DFT results

r2SCAN run on Ge3Se5O (P1) finished: highest zone-centre vibration of the computed cell = 766.5 cm⁻¹, energy of mixing from GeO2 and GeSe2 in the P3121 structure = 53.46 meV/atom